PET-MAD-S 1.6 (machine-learned potential) gives Al2PAsO8 (Cmmm) (+2.4% [001]/[100] shear strain) a lowest Γ-point phonon frequency excluding acoustic modes (imaginary reported as negative) of 194.8 cm-1.
r2SCAN gives Ga2Au2Ba (I4/mmm) a lowest Γ-point phonon frequency excluding acoustic modes (imaginary reported as negative) of 57.27 cm-1.
PET-OMat-S (machine-learned potential) predicts that Ga4In2AuAgLa2 (C2) (+1.6% biaxial (001) strain at constant perpendicular cell length) has a lowest Γ-point phonon frequency excluding acoustic modes (imaginary reported as negative) of 35.09 cm-1.
r2SCAN gives InAlAsSb (Pmm2) (+2.4% uniaxial strain along [010]) a lowest Γ-point phonon frequency excluding acoustic modes (imaginary reported as negative) of 37.94 cm-1.
PET-OMAD-S+D3(BJ) (machine-learned potential) gives CdCa3BaTe5 (Cm) a lowest Γ-point phonon frequency excluding acoustic modes (imaginary reported as negative) of 46.78 cm-1.
HSE06 predicts that ZrTiNbN3 (P3m1) has a lowest Γ-point phonon frequency excluding acoustic modes (imaginary reported as negative) of 151.9 cm-1.
r2SCAN gives Al2Ga3N4P (R3m) ((10-10)-plane biaxial strain: -0.5%) a lowest Γ-point phonon frequency excluding acoustic modes (imaginary reported as negative) of 71.21 cm-1.
LDA predicts that Cs3TaS4 (I-43m) (on the lattice of Tl3TaS4) has a lowest Γ-point phonon frequency excluding acoustic modes (imaginary reported as negative) of 38.59 cm-1.
r2SCAN predicts that BeCN2 (I-42d) (P = 12 GPa) has a lowest Γ-point phonon frequency excluding acoustic modes (imaginary reported as negative) of 123.9 cm-1, a lattice thermal conductivity (κ_xx + κ_yy + κ_zz)/3 at room temperature of 32.74 W/(m·K), a lattice thermal conductivity perpendicular to the c axis at room temperature of 25.28 W/(m·K), a c-axis lattice thermal conductivity at room temperature of 47.67 W/(m·K) and a κ_l,avg (300 K, no isotope scattering) of 32.81 W/(m·K).
WC predicts that lithium hexafluoroarsenate (R-3) has a lowest Γ-point phonon frequency excluding acoustic modes (imaginary reported as negative) of 142.6 cm-1.
r2SCAN predicts that SnPd (P6_3/mmc) has a lowest Γ-point phonon frequency excluding acoustic modes (imaginary reported as negative) of 104.4 cm-1, a basal-plane resistivity due to electron-phonon scattering at room temperature of 10.46 μΩ-cm, a ρ_ph(300 K) along c of 19.39 μΩ-cm, an electron-phonon interaction constant lambda of 0.529 and an electron mean free path at room temperature of 8.624 nm.
PET-MAD-S 1.6 (machine-learned potential) predicts that Mo2TiTaSi4 (Pm) has a lowest Γ-point phonon frequency excluding acoustic modes (imaginary reported as negative) of 130.3 cm-1.